N12 gives RhAu5 [C2/m] an average volume per atom of 17 A^3/atom.